{"formula": "Na4PBr", "sg": "R-3m", "case": "substitutional S impurity at the Br site (S_Br), substituted fraction x = 1/4", "xc": "rev-vdW-DF2", "remark": "doubtful: the moment doesn't fit the electron count, so bands are partly filled on this k-mesh", "total magnetization of the cell [Bohr magnetons]": 0.779, "highest spin magnetic moment among all atomic sites [Bohr magnetons]": 0.086}
{"formula": "L12 WCo3(111) slab", "case": "8.3 Å thick film", "xc": "revPBE", "magnetic moment [Bohr magnetons per atom]": 0.34}
{"formula": "Sc4SeTe5", "case": "nanosheet", "xc": "MACE-MPA-0 (machine-learned potential)", "ΔHf [eV atom⁻¹]": -1.15}
{"formula": "Rh", "sg": "Fm-3m", "xc": "PBEsol", "bulk modulus B [GPa]": 297, "experiment": "bulk modulus 275 GPa (fcc)"}